Simulation summary

Compound, Symmetry, Case, Method, Remark, Result
indium adatom on platinum (100), -, -, r²SCAN+rVV10, -, "nearest Pt neighbor distance in the transition-state geometry of the most favorable hop 2.64 Å; transition-state height above the clean surface's topmost atom, for the lowest-barrier hop 2.26 Å; q_Bader at the saddle point of the easiest hop 0.65 e; Hirshfeld spin moment (absolute value) of the diffusing adatom at the top of the lowest hopping barrier 0.00 μ_B"
BN, "F-43m, #216", "C_N-S_N pair, charge +1, spin 1/2, about Cs symmetry, nucleus: B with 2 N at 1.52 Å, 1 C at 1.57 Å and 1 S at 1.81 Å, 1.57 Å from the atom with the most spin", r²SCAN on HSE06 geometries, in a test radical the isotropic part was over 25% off the all-electron value, isotropic hyperfine parameter a for ¹¹B 13.8 MHz; dipolar hyperfine coupling T of ¹¹B (A∥ = a_iso + 2T) 5.14 MHz